With DFT (r2SCAN), we obtain for Zr4C3 (I4132) a cell volume per atom of 15 Å3/atom.

With a test of r2SCAN+U's magnetic order (no splitting calculated), we obtain for Be2Cu3O5 (C2) (remark: not an altermagnet) an average altermagnetic spin splitting (HSE06) of 0.000 eV.

With r2SCAN+rVV10, we obtain for ScSbN (Pmma) a cell volume per atom of 18 Å3/atom.

Calculations on Fe2MoO6 (C2) with r2SCAN+U yield a bulk elastic modulus of 33 GPa.